Calculated properties

Fe5Si (P-3m1, #164), +1% (0001) biaxial strain
functional: r²SCAN+rVV10
remark: doubtful
strain energy per atom: 2.520 meV/atom
⟨σ∥⟩ (tension positive): 3.612 GPa

Cu3WTi4 (P4/mmm, #123), -4.5% (100) biaxial strain
functional: EAM (force field)
strain energy per atom: 22.43 meV/atom
⟨σ∥⟩ (tension positive): -4.897 GPa

Sn2GeSi (R-3m, #166), -1.2% (11-20) biaxial strain
functional: r2SCAN
remark: doubtful
strain energy per atom: 2.785 meV/atom

germanium(IV) selenide (I-42d, #122), -1% (110) biaxial strain
functional: r2SCAN
strain energy per atom: 0.684 meV/atom
⟨σ∥⟩ (tension positive): -0.391 GPa

K2CaSe2 (P-3m1, #164), +1.6% (10-10) biaxial strain
functional: LDA
strain energy per atom: 1.907 meV/atom
⟨σ∥⟩ (tension positive): 0.640 GPa

TiW2S5Te (Cm, #8), +0.5% (001) biaxial strain
functional: r²SCAN+D3(BJ)
strain energy per atom: 0.284 meV/atom
⟨σ∥⟩ (tension positive): 0.565 GPa

AlGa3Pt4Sr2 (P-4m2, #115), uniaxially strained by +2% along [001], zero transverse strain
functional: PET-MAD-S 1.6 (machine-learned potential)
strain energy per atom: 2.913 meV/atom
uniaxial stress (+ tensile, − compressive): 2.308 GPa

Co3MoW2 (Pmm2, #25), +1.2% (010) biaxial strain
functional: PET-OMat-S (machine-learned potential)
strain energy per atom: 2.208 meV/atom
⟨σ∥⟩ (tension positive): 1.967 GPa

PdTiGe (P-62m, #189), +0.8% uniaxial strain parallel to [0001]
functional: SevenNet-l3i5 (machine-learned potential)
strain energy per atom: 0.175 meV/atom
uniaxial stress (+ tensile, − compressive): 0.450 GPa

SnPb4S2Se3 (R-3m, #166), -1% (0001) biaxial strain
functional: CHGNet 0.3.0 (machine-learned potential)
strain energy per atom: 0.348 meV/atom
⟨σ∥⟩ (tension positive): -0.194 GPa

langasite-type SnGa5La3O14, -2% (0001) biaxial strain
functional: PET-OMAD-S (machine-learned potential)
strain energy per atom: 6.718 meV/atom
⟨σ∥⟩ (tension positive): -4.079 GPa

W5Ti7 (Cmmm, #65), +3% (001) biaxial strain
functional: PET-MAD-S 1.6 (machine-learned potential)
strain energy per atom: 16.06 meV/atom
⟨σ∥⟩ (tension positive): 5.348 GPa